First-principles data

Ta5Ru (Cmmm), +4.5% shear strain between [010] and [100]; HSE; DOS near EF (about ±0.2 eV): 0.591 states/eV per atom; energy difference ΔE with respect to the unstrained lattice: 7.071 meV per atom; shear stress component: 3.305 GPa
YbNiIn2 (#63), under uniaxial strain of -3% in the [010] direction; AM05; DOS near EF (about ±0.2 eV): 0.408 states/eV per atom
MgLa2CrO6 (#148), biaxially strained by +0.8% in the (0001) plane; r²SCAN; DOS near EF (about ±0.2 eV): 0.512 states/eV per atom; spin polarization P close to the Fermi level: 100 %; max. atomic spin moment ms: 2.050 μ_B; energy difference ΔE with respect to the unstrained lattice: 1.456 meV per atom; mean biaxial stress (tension positive): 2.706 GPa
WSnPtS6 (#156); rev-vdW-DF2; DOS near EF (about ±0.2 eV): 0.178 states/eV per atom
ZrPtAl (#189), under uniaxial strain of -3% in the [1-100] direction; GGA-PBEsol (remark: doubtful: the average over energy may be far from the value at the Fermi level itself, and can even change the other way); DOS near EF (about ±0.2 eV): 0.684 states/eV per atom
Rh5Al3 (#65), biaxially strained by +1% in the (010) plane; r²SCAN; DOS near EF (about ±0.2 eV): 0.539 states/eV per atom; energy difference ΔE with respect to the unstrained lattice: 3.074 meV per atom; mean biaxial stress (tension positive): 3.495 GPa
L12 FePt3, under uniaxial strain of +0.8% in the [111] direction; mBEEF (remark: not the ground state); DOS near EF (about ±0.2 eV): 0.836 states/eV per atom; average Fermi velocity: 4.120 10⁵ m/s; spin polarization P close to the Fermi level: -21.19 %; max. atomic spin moment ms: 3.497 μ_B; energy difference ΔE with respect to the unstrained lattice: 0.821 meV per atom; tension-positive uniaxial stress: 2.392 GPa; vs experimental value: unstrained FePt3 (Cu3Au type, Pm-3m): ordered moment 3.3 μB (for Fe, 0 K, saturation moment)
La4WAs2Te (P2/m); r2SCAN+SOC; DOS near EF (about ±0.2 eV): 0.998 states/eV per atom
BaLiPt (P4/nmm); DFT-LDA (remark: doubtful); DOS near EF (about ±0.2 eV): 0.467 states/eV per atom
Ta4Sb2AsP (P-3m1), on the lattice of Hf4Sb2AsP; r²SCAN; DOS near EF (about ±0.2 eV): 0.596 states/eV per atom; Voigt–Reuss–Hill shear modulus: 34.01 GPa; Hill-averaged Young's modulus: 91.10 GPa; single-crystal elastic constant C11: 125.7 GPa; single-crystal elastic constant C12: 71.04 GPa; single-crystal elastic constant C13: 81.08 GPa
V (#223); HSE; DOS near EF (about ±0.2 eV): 0.375 states/eV per atom
Hg3Sn2Se5 (#139); r²SCAN; DOS near EF (about ±0.2 eV): 0.262 states/eV per atom
CdCu2O3 (#65); HSE; DOS near EF (about ±0.2 eV): 0.233 states/eV per atom
Y2TiAu6 (#191); r²SCAN (remark: doubtful); DOS near EF (about ±0.2 eV): 0.718 states/eV per atom
Co3Ru (P-6m2); GGA-PBEsol; DOS near EF (about ±0.2 eV): 1.015 states/eV per atom; average Fermi velocity: 3.430 10⁵ m/s; spin polarization P close to the Fermi level: -20.70 %; max. atomic spin moment ms: 1.608 μ_B; magnetocrystalline anisotropy energy E_MCA (positive favors an easy axis): -0.062 meV per atom; magnetocrystalline anisotropy constant K (K > 0 for an easy axis): -0.881 MJ/m³
Ba2Zn7Al (#115); GGA-PBEsol; DOS near EF (about ±0.2 eV): 0.649 states/eV per atom